Calculated properties

Ca$_4$GeSe$_5$ in I4, tetragonal / HSE06 hybrid DFT / calculated band gap: 2.90 eV
AuCu7Sn8 in P-3m1, neutral Sn vacancy (site 3 of 4), 48-atom cell, from the pure elements / DFT (PBEsol) / formation energy: 1.88 eV
ordered In$_{0.5}$Al$_{0.5}$N in P3m1, trigonal / DFT (PBEsol) / volume: 12.9 Å³/atom
W$_3$CoB$_3$ in Cmcm, orthorhombic, neutral Co vacancy ($\mathrm{V_{Co}}$), 42-atom cell, chemical potentials of the pure elements / DFT (PBEsol) / formation energy: 1.86 eV
MgYPd (001) in Pnma, orthorhombic, 8.6 Å thick film / HSE06 hybrid DFT (remark: doubtful: it includes the strain energy of another functional's geometry) / surface energy: 1.17 J/m2
SrMg$_2$Pt in R3m, rhombohedral / HSE06 hybrid DFT / density of states within about 0.4 eV of the Fermi level: 0.461 states/eV per atom
Mg3BN3 in P4/mmm, (110) surface, 10.9 Å film / TPSS / ionization energy: 3.67 eV
ordered Hf$_{0.5}$Ti$_{0.5}$Al$_2$ in F$\bar{4}$3m, cubic / HSEsol / density of states within about 0.4 eV of the Fermi level: 0.254 states/eV per atom
Pb$_5$Sn$_3$S$_4$Se$_4$ in Pmm2, orthorhombic / r2SCAN meta-GGA / formation energy: -0.57 eV/atom
Cd$_2$Sn$_2$AsSb$_3$ in C2, monoclinic, neutral As on the Sn site ($\mathrm{As_{Sn}}$), 32-atom cell, chemical potentials of the pure elements / HSE06 hybrid DFT (remark: doubtful: it includes the strain energy of another functional's geometry) / formation energy: 1.04 eV
NbV$_4$Pt$_5$ in P4/mmm, tetragonal, Fe incorporated on the Pt sublattice ($\mathrm{Fe_{Pt}}$) (site 3 of 3), with 20% iron / optB88-vdW / density of states within about 0.4 eV of the Fermi level: 0.960 states/eV per atom
NbMoS$_2$Se$_2$ in Pmm2, orthorhombic, neutral interstitial O atom ($\mathrm{O_{i}}$), 24-atom host supercell / GFN1-xTB (tight binding) / density of states within about 0.4 eV of the Fermi level: 0.744 states/eV per atom
Ga$_2$Al$_5$Sb$_7$ in R3m, rhombohedral / r2SCAN meta-GGA / formation energy: -0.26 eV/atom
K1 Rb1 S4 Sb2 in C2, (100) face, 7.6 Å film / DFT (PBEsol) / surface energy: 0.17 J/m2
BaLaF$_5$ in C2/c, monoclinic, neutral La on the Ba site ($\mathrm{La_{Ba}}$), 28-atom host supercell / optB88-vdW / net spin moment of the cell: 1 μB / largest spin moment on one atom: 0.447 μB
Sc3FeC4 in Immm / PBEsol+DMFT / largest lasting moment of a d shell in the paramagnet: 0.493 μB / largest instantaneous moment of a d shell: 1.792 μB / mass enhancement of the quasiparticles: 1.409
Er$_2$RuAu$_3$Sn$_2$ in P$\bar{4}$m2, tetragonal / PBEsol+DMFT / largest lasting moment of a d shell in the paramagnet: 0.373 μB / largest instantaneous moment of a d shell: 1.507 μB / mass enhancement of the quasiparticles: 1.195
chalcopyrite CdGeAs2 in I-42d, V substituting for Ge, 1 in 8 / DFT (PBEsol) / net spin moment of the cell: 0.990 μB / largest spin moment on one atom: 1.037 μB
Ba$_7$Sr$_4$Ca, (10$\bar{1}$0)-oriented slab, thickness ≈ 12 Å, indices referred to the ordered cell / DFT (PBEsol) / calculated band gap: 0.00 eV
Ca3MgAg2 in P4/mmm, neutral Ca vacancy (8-fold site), 24-atom cell, from the pure elements / HSE06 hybrid DFT (remark: doubtful: it includes the strain energy of another functional's geometry) / formation energy: 1.20 eV
Pd$_2$AuSn in P4/mmm, tetragonal / r2SCAN meta-GGA / lattice constant a: 4.170 Å / lattice constant c: 3.870 Å
Hg$_2$Mg$_4$SSe$_5$ in Cm, monoclinic / DFT (PBEsol) / formation energy: -0.87 eV/atom
CrIr$_3$ in Pmmn, orthorhombic, neutral Ir vacancy ($\mathrm{V_{Ir}}$) (site 1 of 2), Cr-rich limit, 32-atom supercell / r2SCAN meta-GGA / formation energy: 1.06 eV
PbCd$_2$ZnSe$_4$ in Cm, monoclinic, In incorporated on the Zn sublattice ($\mathrm{In_{Zn}}$), 1 out of 4 / r2SCAN meta-GGA / lattice constant a: 15.56 Å / lattice constant b: 4.279 Å / lattice constant c: 8.274 Å / mean distance from the doped site to its 4 nearest neighbours: 2.641 Å / change in volume per atom: 2.061 %